r2SCAN gives O substituting for N (next to 1 Y and 5 Zr) in YZr2N3 (I4/mmm) (1 in 15) (remark: doubtful) an energy of substitution of -1.72 eV.
r2SCAN predicts that cubic spinel cadmium indium oxide has a bulk modulus K of 148 GPa.
AM05 gives Sc4Ni4GaSi3 (P2/m) a theoretical band gap of 0.00 eV.
PBEsol predicts that a neutral Zn vacancy (site 1 of 2) in Ca5AuZn4 (P4/mmm) (40-atom cell, from the pure elements) has a formation energy E_f of 0.74 eV.
MACE-MPA-0 (machine-learned potential) predicts that a neutral Cl vacancy defect (v_{Cl}) in Al2Te2ClBr (Cm) (relative to the pure elements, supercell of 36 atoms) (remark: doubtful: it includes the strain energy of another functional's geometry) has a formation energy E_f of 3.11 eV.
TASK gives a (110)-oriented surface of NbIr8 (I4/mmm) (5.8 Å slab) an electron work function of 4.74 eV.
HSEsol predicts that a sheet of WMo3Se4Te4 has a theoretical maximum gap around the Fermi energy of 1.796 eV and a theoretical highest occupied to lowest unoccupied eigenvalue gap of 1.796 eV.
r2SCAN predicts that substitutional Mo on the Ga site (Mo_{Ga}) in rhombohedral lanthanum gallium oxide (substituted fraction x = 1/8) has a net spin magnetisation per cell of 3 μB.
HSE06 gives substitutional Pb on the Si site (Pb_{Si}) (site 2 of 3) in breyite (monocalcium silicate) (substituted fraction x = 1/6) a unit cell dimension a of 6.858 Å, a lattice parameter b of 6.838 Å, a c lattice constant of 9.385 Å, a mean dopant-site bond length (CN = 4) of 2.037 Å and a change in average atomic volume of 4.375 %.
PET-OMat-S (machine-learned potential) gives the (100) surface of Ag8Ge (I4/mmm) (12.9 Å film) a surface energy γ of 0.83 J/m².
PBEsol predicts that a film with its surfaces parallel to the (100) planes of RuRh8 (approximately 8 Å thick, {110} in cubic notation, with cobalt replacing the outermost rhodium) has a total magnetic moment per atom of 0.77 μB per atom.
optPBE-vdW predicts that an isolated sheet of ZrMoSe4 (Cm) (1L) (remark: doubtful: it includes the strain energy of another functional's geometry) has a formation enthalpy of -0.81 eV/atom.
PBEsol gives a (101)-oriented surface of U2O2Te (I4/mmm) (11.1 Å slab) a max. atomic spin moment ms of 2.053 μB.
r2SCAN predicts that a (110)-oriented surface of RhBi4 (P4/nbm) (6.6 Å slab) has a ⟨dNN⟩ of 2.745 Å, a slab thickness d between the centres of the outermost atoms of 5.616 Å and a shortest interatomic distance of 2.738 Å.
PBEsol predicts that a (110)-oriented surface of Mn3IrSi (P2_13) (8.8 Å slab) (remark: doubtful) has a ⟨dNN⟩ of 2.407 Å, a slab thickness d between the centres of the outermost atoms of 7.672 Å and a shortest interatomic distance of 2.314 Å.
r2SCAN predicts that a neutral O vacancy (next to 2 Cr and 1 Te) in MnCr2TeO8 (Cmmm) (24-atom cell, from the pure elements) (remark: not the ground state) has a formation energy E_f of 3.18 eV.
PBEsol gives BaPtGaSn2 (I4mm) an elastic stiffness constant C33 of 113.8 GPa, an elastic stiffness constant C44 of 36.26 GPa and a Poisson's ratio from the Hill-averaged bulk and shear moduli of 0.286.
rMS-RPBEl gives A15 Cr3Ir a mean density of states in a window of roughly ±0.4 eV centred on EF of 1.316 states/eV per atom.
r2SCAN+rVV10+SOC gives substitutional Zn on the Ga site (Zn_{Ga}) (site 5 of 8) in Ga8P2As5Sb (Pm) (substituted fraction x = 1/16) (remark: doubtful: it includes the strain energy of another functional's geometry) an energy of substitution of 0.54 eV.
WC gives C substituting for O (5-fold site) in MgCu2O3 (Pmmn) (16.7% C) a mean density of states in a window of roughly ±0.4 eV centred on EF of 0.349 states/eV per atom.
r2SCAN+rVV10 predicts that substitutional Pd on the Ni site (Pd_{Ni}) in FeNiZn2 (P4/mmm) (substituted fraction x = 1/8) has a mean density of states in a window of roughly ±0.4 eV centred on EF of 0.480 states/eV per atom, a spin polarisation near the Fermi level of -37.49 %, a net spin magnetisation per cell of 20.04 μB and a max. atomic spin moment ms of 2.814 μB.
HSE06 predicts that a neutral Ba vacancy defect (v_{Ba}) (16-fold site) in Ba5Al6 (P-6m2) (33-atom supercell) has a mean density of states in a window of roughly ±0.4 eV centred on EF of 0.618 states/eV per atom.
PET-OMat-S (machine-learned potential) predicts that AuAg2InSn (Fmm2) (remark: doubtful: the cell and its end members may not have kept one structure) has a formation energy referenced to the I4mm phases of AuAg2In2 and AuAg2Sn2 of 11.81 meV/atom.
r2SCAN gives a neutral Cr vacancy defect (v_{Cr}) in CrRh2Sn (I4/mmm) (32-atom supercell) a spin polarisation near the Fermi level of 9.61 %, a net spin magnetisation per cell of 2.946 μB and a max. atomic spin moment ms of 3.176 μB.